At the MS0 level, Nb at the Ta position (next to 13 Ta and 1 Te) in a sheet of Ta5Te2 (1 in 20) (remark: doubtful: it includes the strain energy of another functional's geometry) shows a substitution energy of -0.08 eV.